First-principles data

According to BEEF-vdW, BaPdNiAl₅ (Imm2) has an E_f of -0.5 eV atom⁻¹. At the SevenNet-0 (machine-learned potential) level, BaCaSn₂O₆ (P4/mmm) shows an E_f of -2.2 eV atom⁻¹. At the HSE06+D3(BJ) level, Hf₂ZrS₄Te₂ (P3m1) (remark: doubtful: it includes the strain energy of another functional's geometry) shows an E_f of -1.5 eV atom⁻¹. At the HSE06 level, Ta2Mo5 (C2/m) shows an E_f of -0.2 eV atom⁻¹. According to optB88-vdW, CsKNa₂Te₂ (I4̄m2) (remark: doubtful: it includes the strain energy of another functional's geometry) has an E_f of -1.2 eV atom⁻¹. At the PET-OMat-S (machine-learned potential) level, CeRhNiSnSb (P4/nmm) shows an E_f of -0.7 eV atom⁻¹. According to WC, La₂PdCuO₆ (R3̄) (remark: doubtful: it includes the strain energy of another functional's geometry) has an E_f of -2.1 eV atom⁻¹. At the PET-OMAD-S (machine-learned potential) level, Zr2Ir2InAl (P-6m2) shows an E_f of -0.6 eV atom⁻¹.